[r²SCANh] K15N16O16ClF32 (Cm, No. 8): total magnetic moment per atom = 0.00 μB/atom
[r2SCAN] yttrium niobium vanadium oxide (Y2NbVO8) (I-4, No. 82): total magnetic moment per atom = 0.00 μB/atom